First-principles data

Mg2RhAl3 (P63/mmc) | PET-OMat-S (machine-learned potential) | lowest zone-center optical phonon frequency (negative if imaginary) 61.81 1/cm
CsPbAlCl6 (No. 149) | MACE-MPA-0+D3(BJ) (machine-learned potential) | lowest zone-center optical phonon frequency (negative if imaginary) -37.45 1/cm
Ag3TiF7 (R3m), +2% uniaxial strain along [11-20], other dimensions held | r²SCAN | lowest zone-center optical phonon frequency (negative if imaginary) 60.59 1/cm | average high-frequency dielectric constant 3.398 | static refractive index n(0) averaged over directions 1.843
ordered Cs0.5Rb0.5O (No. 44) | r²SCAN | lowest zone-center optical phonon frequency (negative if imaginary) 79.24 1/cm
2H-Ge, uniaxially strained by +2% along [1-100] | GFN1-xTB (tight binding) | lowest zone-center optical phonon frequency (negative if imaginary) 49.34 1/cm
Ti3Fe (No. 71) | HSE | lowest zone-center optical phonon frequency (negative if imaginary) 125.7 1/cm
TaW3CN3 (No. 25) | GGA-PBEsol | lowest zone-center optical phonon frequency (negative if imaginary) 94.81 1/cm | dimensionless electron–phonon coupling λ_el-ph 0.734 | electronic mean free path at T = 300 K 5.088 nm
YV2Al4 (No. 139) | GGA-PBEsol | lowest zone-center optical phonon frequency (negative if imaginary) 141.5 1/cm | phonon-limited basal-plane resistivity at 300 K 30.61 μΩ cm | c-axis electron-phonon resistivity at 300 K 27.40 μΩ cm | dimensionless electron–phonon coupling λ_el-ph 0.305 | electronic mean free path at T = 300 K 6.231 nm